| Crystal | Symmetry | System | Functional | Theoretical lowest direct bandgap [eV] |
|---|---|---|---|---|
| Ga4Al3As7 | Cm | +1.2% biaxial strain in the (100) plane | HSE06@PBE | 1.725 |